Compound	Symmetry	Theory	Remark	GaAsS$_3$Se–GaPS$_3$Se mixing energy (P1 endmembers as reference) [meV/atom]
Ga2AsPS6Se2	P1	WC	doubtful: it includes the strain energy of another functional's geometry	0.816